First-principles data

Within rev-vdW-DF2, solid In(iPr-amd)2Cl (molecular crystal in the C2/c structure, primitive cell of 2 formula units) is found to have an average In–Cl bond length of 2.416 Å, an average In–N bond length of 2.237 Å, a min. intermol. Cl-H dist. of 2.67 Å, a closest approach of hydrogen atoms in different molecules of 2.23 Å, a closest approach of carbon atoms in different molecules of 3.40 Å and a min. intermol. In-C dist. of 4.35 Å.